First-principles data

Ba2BiTaO6 (C2/m, #12)
functional: SevenNet-l3i5 (machine-learned potential)
average volume per atom: 16.2 Å3/atom